| Formula | Space group | System | Theory | Remark | Result |
|---|---|---|---|---|---|
| molybdenum | Im-3m | uniaxial tension along [100] superimposed on a constant hydrostatic pressure of 8 GPa, other stress components relaxed, stress and strain relative to the hydrostatic state | r2SCAN meta-GGA | - | smallest Christoffel matrix eigenvalue ρv² over all directions at 12.5% tensile strain 8.8 GPa |
| tungsten disilicide | I4/mmm | C11b structure, uniaxial compression along [100], all other stress components relaxed | r2SCAN meta-GGA | past the first instability in r2SCAN | stiffness of the softest long-wavelength acoustic mode at 12% compressive strain 106.3 GPa; stiffness of the softest long-wavelength acoustic mode at 14% compressive strain 26.7 GPa |
| aluminum | Fm-3m | under [221] uniaxial tensile stress | r2SCAN meta-GGA | - | smallest Christoffel matrix eigenvalue ρv² over all directions at 10% tensile strain 3.5 GPa |